r2SCAN+U predicts that CuGe$_7$V$_8$O$_{32}$ [Cm, no. 8] has a heat of formation of -2.11 eV/atom.

r2SCAN predicts that Ru2Si3 [P-3m1] has a heat of formation of -0.38 eV/atom.